1. amorphous InGaZnO_x (In/Ga/Zn molar ratio 1/1/2), Zn atom (bonded to 4 O; to 5 O without the defect; 2.38 Å from the defect) at an O vacancy (charge +2; the missing O was bonded to 1 In, 1 Ga and 2 Zn; nearest metals Zn at 2.4 Å, Zn at 2.4 Å, Ga at 2.6 Å, Zn at 3.3 Å and Ga at 3.4 Å): r2SCAN (remark: not checked against measurements; a learned potential made the glass; includes a lasting rearrangement of the glass; without the cell's charged background, about 0.2 eV higher per unit of positive charge; with the core hole its sign may differ) initial-state Zn 1s core-level binding energy shift relative to the Zn average in the defect-free film -0.11 eV, ΔE_B(Zn 1s, initial state) with respect to the same site in the defect-free cell -0.33 eV